First-principles data

crystal & space group & case & theory & remark & result \\
\hline
α-cristobalite SiO2(101) with 4.9 NH2 per nm² & - & band of the Si-N stretch of NH2 bonded to Si (mixed with the motion of the slab's own bonds; one mode per cell) at the reacting site before the step N-H* + SiMe3(NMe2) → N-SiMe3* + HNMe2, 1.6 nm² cell & DFT-PBEsol & such values missed their lab check in r2SCAN+rVV10; one of several forms of this termination & harmonic wavenumber 863 cm⁻¹ \\
α-aluminum oxide & - & nitrogen–hydrogen defect pair (N$_{O}$–H$_{i}$), charge +1, C1 symmetry, local vibrational mode: the highest of 2, mainly a stretch of N-H & HSE06 at r²SCAN's lattice & - & harmonic wavenumber 3330 cm⁻¹ \\
beta-silicon nitride & - & oxygen–vacancy defect pair (O$_{N}$–V$_{Si}$), charge -3, Cs symmetry, local vibrational mode: the only one found about its light atoms, in a phonon gap & HSE06 at r²SCAN's lattice & its lab check passed, but had no case like this; further local modes may be missing; may lie within the host's longitudinal optical band & harmonic wavenumber 762 cm⁻¹ \\
diamond cubic Si & Fd-3m & Te on Si's site next to interstitial O, charge +2, C1 but nearly Cs symmetry, local vibrational mode: the 2nd highest of 2, mostly of atoms other than the defect's O & HSE06 at r²SCAN's lattice & - & harmonic frequency calculated in the 64-atom host supercell with one k-point 649 cm⁻¹ \\
otherwise H-terminated Ge(110) & - & band of the scissor of SiH2 bonded to Ge and Si (one mode per cell) at the reacting site after the step Si2H6(g) → Si2H5* + H* (at two bonded surface atoms (bare Ge and bare Ge)), cell covering 1.4 square nanometres & DFT-PBEsol & the product may have lower forms & harmonic wavenumber 855 cm⁻¹ \\
NH$_{2}$/H-terminated AlN(10$\bar{1}$0) (one NH$_{2}$ on each surface Al, one H on each surface N) & - & band of the free N-H stretch of hydrogen-bonded NH2 bonded to Al (one mode per cell) at the reacting site after the step N-H* + HfCl4 → N-HfCl3* + HCl, cell covering 0.9 square nanometres & HSE06-D3(BJ) & the product may have lower forms & harmonic wavenumber 3621 cm⁻¹ \\
m-hafnia & - & nitrogen–yttrium defect pair (N$_{O}$–Y$_{Hf}$), charge +4, at a 3-fold site of O, C1 symmetry, local vibrational mode: the 2nd highest of 3, mainly a stretch of O-N & RPBE at r²SCAN's lattice & its lab check passed, but had no case like this & harmonic wavenumber 1122 cm⁻¹ \\